First-principles data

At the PBEsol level, the neutral nitrogen vacancy (VN) in rhombohedral Ti₅Al₂C₂N (R3̄m) (40 atoms per supercell, pure elements as reference) shows a defect formation energy of 5.01 eV.